First-principles data

crystal  symmetry  system  functional  remark  result
Sn2Si5CGe6  P1  point defect V_{Ge}^{0} (site 2 of 6), cell size N_atoms = 28  DFT-HSE06  -  calculated gap between the highest occupied and lowest unoccupied levels 0.000 eV
Ni6ZnGa8  R-3  -  MACE-MPA-0 (machine-learned potential)  without LO-TO splitting  highest-frequency Γ mode without LO–TO splitting 252 1/cm
TmHg  Pm-3m  -  SevenNet-0 (machine-learned potential)  -  formation energy from the elements -0.48 eV per atom
Y2Rh3GaGe4  P-4m2  point defect Ga_{Rh}^{0} (4-fold site), cell size N_atoms = 30  DFT-r2SCAN  -  D(E) averaged from about 0.4 eV below to about 0.4 eV above E_F 0.385 states/eV per atom
SnIn2GeP4  Fmm2  point defect V_{Ge}^{0}, cell size N_atoms = 32  SOGGA  -  D(E) averaged from about 0.4 eV below to about 0.4 eV above E_F 0.158 states/eV per atom
Pd3Au7  C2/m  -  DFT-HSE06  -  D(E) averaged from about 0.4 eV below to about 0.4 eV above E_F 0.234 states/eV per atom
monoclinic Ga2Se3  -  point defect C_{Ga} (site 2 of 2), 1 in every 12 substituted  DFT-HSE06  -  energy of substitution 5.29 eV
Al2NP  R3m  -  rev-vdW-DF2  -  calculated gap between the highest occupied and lowest unoccupied levels 0.000 eV
Ag4SnSe5  I4/m  (001) face, slab thickness = 8.2 Å  BEEF-vdW  -  D(E) averaged from about 0.2 eV below to about 0.2 eV above E_F 0.575 states/eV per atom
ordered Ta0.25Nb0.75Ru  P4/mmm  (110) face, slab thickness = 10.7 Å  DFT-HSE06  -  calculated band gap E_g 0.00 eV
Zr12Ni4Si11Ge  P1  -  r2SCAN+rVV10  -  D(E) averaged from about 0.4 eV below to about 0.4 eV above E_F 0.463 states/eV per atom
InBi2Te4  R-3m  sheet, 2 layers  vdW-DF-cx  -  calculated band gap E_g 0.00 eV